{"formula": "zincite (zinc(II) oxide)", "case": "Cu-S pair (Cu_Zn–S_O), charge +1, spin 1, about Cs symmetry, nucleus: Zn with 4 O at 1.94 to 2.03 Å, 3.03 Å from the atom with the most spin", "xc": "HSE06 hybrid DFT", "remark": "the isotropic part lacks core polarization", "a_iso(⁶⁷Zn) [MHz]": -3.45, "⁶⁷Zn anisotropic hyperfine constant b (A∥ = a + 2b) [MHz]": 0.42}